First-principles data

4H-silicon carbide, scandium replacing silicon neighboring phosphorus replacing silicon (Sc_{Si}–P_{Si}), 4H polytype, charge +1, spin 1/2, on the quasi-cubic site of Si and the quasi-cubic site of Si, about C1 symmetry, nucleus: C with 4 Si at 1.87 to 1.90 Å, 2.81 Å from the atom with the most spin by r2SCAN on HSE06 geometries => net unpaired spin inside the atomic Voronoi polyhedron 0.064 electrons